Calculated properties

Pt3Bi on amorphous Al2O3; r2SCAN (remark: a learned potential made the glass); work function of the parted electrode: 4.097 eV; unrelaxed work of separation: 0.374 J/m²
AgMo on amorphous HfO2; r2SCAN (remark: a learned potential made the glass); work function of the parted electrode: 4.046 eV; unrelaxed work of separation: 0.926 J/m²
crystalline Nb3Tl/Al2O3, interfacial oxygen 4.5 nm⁻²; r2SCAN (remark: a learned potential made the glass); work function of the parted electrode: 4.481 eV; unrelaxed work of separation: 1.982 J/m²
crystalline Zr3TaN4/HfO2; r2SCAN (remark: a learned potential made the glass); work function of the parted electrode: 4.157 eV; unrelaxed work of separation: 1.280 J/m²
Mg3Ca/HfO2; r2SCAN (remark: a learned potential made the glass); work function of the parted electrode: 2.918 eV
crystalline W3TaC4/HfO2; r2SCAN (remark: a learned potential made the glass); work function of the parted electrode: 3.970 eV; unrelaxed work of separation: 1.887 J/m²
crystalline Mo3ScN4/Al2O3; r2SCAN (remark: a learned potential made the glass); work function of the parted electrode: 3.170 eV; unrelaxed work of separation: 1.556 J/m²
largely disordered Sr3Cr on amorphous ZrO2 with 2 O/nm² between them; r2SCAN (remark: a learned potential made the glass); work function of the parted electrode: 2.907 eV; unrelaxed work of separation: 3.299 J/m²
crystalline Ta3ZrC4/HfO2, interfacial oxygen 7 nm⁻²; r2SCAN (remark: a learned potential made the glass); work function of the parted electrode: 5.135 eV
ScTi/HfO2; r2SCAN (remark: a learned potential made the glass); work function of the parted electrode: 3.210 eV; unrelaxed work of separation: 4.297 J/m²
IrRe/Al2O3; r2SCAN (remark: a learned potential made the glass); work function of the parted electrode: 4.899 eV; unrelaxed work of separation: 1.756 J/m²
crystalline ScWN2/HfO2, interfacial oxygen 4.5 nm⁻²; r2SCAN (remark: a learned potential made the glass); work function of the parted electrode: 4.953 eV